Within RPBE//rev-vdW-DF2, the reaction (CH3)3CNH2* → CH3C(CH2)(CH3)NH2* + H* on Rh(111) precovered with 9.9 F per nm² (1.01 nm² cell) is found to have an activation barrier from the adsorbed reactant of 1.02 eV and an energy of the transition state less that on the clean surface, both relative to the gas of -0.47 eV.

Within optB88-vdW//rev-vdW-DF2, the reaction Si2Cl6* → 2 SiCl3* on Ni/Si-terminated NiSi(111) precovered with 1.9 dmap per nm² (1.54 nm² cell, dmap: 1-dimethylamino-2-propoxide) (remark: the same calculation in rev-vdW-DF2 missed its lab check on clean surfaces' barriers; the layer has a lower arrangement that the search missed; only an estimate, as no saddle converged) is found to have an activation barrier from the adsorbed reactant of 1.21 eV and an energy of the transition state relative to the gas-phase reactant of 0.41 eV.

Within r2SCAN+rVV10//rev-vdW-DF2, the elementary step AlHF2* + * → AlF2* + H* on NiAl(100) with Al termination (remark: the same calculation in rev-vdW-DF2 missed its lab check) is found to have an activation barrier from the adsorbed reactant of 0.50 eV and an energy of the transition state relative to the gas-phase reactant of -2.39 eV.

the reaction CoCp(CO)2* → CoCp(CO)* + CO* on Si-terminated CoSi2(111) precovered with 8.1 H per nm² (surface cell area 1.49 nm²) was studied in optB88-vdW//rev-vdW-DF2 (remark: the same calculation in rev-vdW-DF2 missed its lab check on clean surfaces' barriers; the layer has a lower arrangement that the search missed), where its activation barrier from the adsorbed reactant equals 0.70 eV and its energy of the transition state relative to the gas-phase reactant equals -0.91 eV.

Within RPBE//rev-vdW-DF2, CCF3* dissociation to CCF2* + F* at the (100) surface of iridium is found to have an activation barrier from the adsorbed reactant of 1.16 eV.

the H elimination step Mo(N(CH3)2)4(ad) → Mo(CH3NCH2)(N(CH3)2)3(ad) + H(ad) on Al-modified Mo(321) (5.4 Al adatoms/nm²) (surface cell area 1.67 nm²) was studied in rev-vdW-DF2 (remark: this method missed its lab check on clean surfaces' barriers), where its activation barrier from the adsorbed reactant equals 0.21 eV and its energy of the transition state relative to the gas-phase reactant equals -2.55 eV.

Within optB88-vdW//rev-vdW-DF2, surface Co(CH2CHCH2)(CO)3 splitting into Co(CH2CHCH2)(CO)2 and CO, all adsorbed, on Co/Si-terminated CoSi(100) precovered with 5.1 I per nm² (surface cell area 1.56 nm²) (remark: the same calculation in rev-vdW-DF2 missed its lab check on clean surfaces' barriers) is found to have an activation barrier from the adsorbed reactant of 1.72 eV and an energy of the transition state relative to the gas-phase reactant of 1.18 eV.

the reaction CH3CH2OH* → CH3CHOH* + H* on Ru(0001) precovered with 2.5 acac per nm² (1.59 nm² cell, acac: acetylacetonate) was studied in r2SCAN+rVV10//rev-vdW-DF2 (remark: the same calculation in rev-vdW-DF2 missed its lab check on clean surfaces' barriers), where its activation barrier from the adsorbed reactant equals 0.86 eV and its reverse activation barrier from the separately adsorbed products equals 0.77 eV.

the adsorbed-state conversion of Hf(NH)Br3 into Hf(HBr)NBr2 on (100)-oriented HfN with hafnium/nitrogen surface termination was studied in rev-vdW-DF2 (remark: this method missed its lab check), where its activation barrier from the adsorbed reactant equals 3.26 eV.

the splitting of surface-bound Si2Cl6 into adsorbed SiCl2SiCl3 and one chlorine adatom on the silicon-terminated (110) face of Mo3Si precovered with 5.2 iodine atoms per square nanometer (surface cell area 1.35 nm²) was studied in rev-vdW-DF2 (remark: this method missed its lab check on clean surfaces' barriers; a lower path may have been missed; only an estimate, as no saddle converged), where its activation barrier from the adsorbed reactant equals 0.98 eV and its energy of the transition state relative to the gas-phase reactant equals 0.37 eV.

the loss of one Cl ligand (Al(Me-amd)Cl2* → Al(Me-amd)Cl* + Cl*) on the Al/Ru-terminated RuAl(110) slab (Me-amd: N,N'-dimethylacetamidinate) was studied in rev-vdW-DF2 (remark: this method missed its lab check), where its activation barrier from the adsorbed reactant equals 0.09 eV and its energy of the transition state relative to the gas-phase reactant equals -2.09 eV.

bond cleavage in AlCl3* yielding AlCl2* and Cl* on the Al/Rh-terminated (110) facet of RhAl decorated with Rh adatoms at 15.8 nm⁻² (surface cell area 1.01 nm²) was studied in RPBE//rev-vdW-DF2 (remark: an adsorbed state may be short-lived), where its activation barrier from the adsorbed reactant equals 0.09 eV.

Within rev-vdW-DF2, the reaction cyclo[CCHCHCHCH]* → CHCHCHCHC* on Si/Ti-terminated C54-TiSi2(131) (axes a < b < c) (remark: this method missed its lab check) is found to have an activation barrier from the adsorbed reactant of 1.73 eV.

Within rev-vdW-DF2, the reaction AlCl3* → AlCl2* + Cl* on Al/Sc-terminated Al3Sc(111) precovered with 2.5 Me-amd per nm² (2.03 nm² cell, Me-amd: N,N'-dimethylacetamidinate) (remark: this method missed its lab check on clean surfaces' barriers; the layer rearranges into a higher form than its reference, and a lower one may exist; the saddle has no imaginary mode on a rigid slab) is found to have an activation barrier from the adsorbed reactant of 0.43 eV.

Within rev-vdW-DF2, the decomposition of adsorbed Al(N(CH3)2)F2 to adsorbed AlF2 and N(CH3)2 on aluminum-terminated Ni2Al3(10-11) (remark: this method missed its lab check; the barrier may be far too high, as the path may not begin at the reactant's lowest pose) is found to have an activation barrier from the adsorbed reactant of 1.07 eV and an energy of the transition state relative to the gas-phase reactant of -1.83 eV.

the reaction SiBr2I2* → SiBrI2* + Br* on Si-terminated HfSi(210) (axes b < c < a) was studied in r2SCAN+rVV10//rev-vdW-DF2 (remark: the same calculation in rev-vdW-DF2 missed its lab check; an adsorbate has partly split; it probably has a faster way to split), where its activation barrier from the adsorbed reactant equals 0.19 eV.

Within rev-vdW-DF2, CH3C(CH3)N* → CH3C(CH2)N* + H* on θ-CuAl2(101) (Al/Cu-terminated) (remark: this method missed its lab check) is found to have an activation barrier from the adsorbed reactant of 0.95 eV.

the reaction Al(CH3)* → Al* + CH3* on Al-terminated γ-TiAl(110) precovered with 11.0 C per nm² (surface cell area 1.37 nm²) was studied in r2SCAN+rVV10//rev-vdW-DF2 (remark: the same calculation in rev-vdW-DF2 missed its lab check on clean surfaces' barriers; the surface itself rearranges; the layer rearranges into a lower form than its reference; the layer has a lower arrangement that the search missed; the saddle has no imaginary mode on a rigid slab; counts from the reactant's rearranged layer; may include a further rebuilding of the surface; the slab's lower magnetic state isn't used), where its activation barrier from the adsorbed reactant equals 1.22 eV.

SiH3Cl(ads) → SiH2Cl(ads) + H(ads) over Si-precovered (14.4 per nm²) Ru/Si-terminated RuSi(110) of the CsCl type (surface cell area 0.97 nm²) was studied in optB88-vdW//rev-vdW-DF2 (remark: the same calculation in rev-vdW-DF2 missed its lab check on clean surfaces' barriers), where its activation barrier from the adsorbed reactant equals 0.80 eV and its energy of the transition state relative to the gas-phase reactant equals 0.41 eV.